{"compound": "Li₁₆Zn₈Al₁₆Se₃₉", "space_group": "P1, No. 1", "method": "HSE06", "theoretical bandgap energy [eV]": 3.21}